r2SCAN+U shifted to the HSE06 gap gives Fe₂ScOsO₈ (iron scandium osmium oxide) (space group Cmmm) a calculated onset above band gap of 0.03 eV, an onset of direct absorption at 10 per μm of 1.85 eV, a direct absorption at 589 nm of 46 per μm and an efficiency of an ideal solar cell 0.5 μm thick by direct absorption of 31.7 %. DFT (r2SCAN) gives Ag5In6 (space group C2/m) a mean Bader charge (Ag) of -0.24 e and a mean Bader charge (In) of 0.20 e.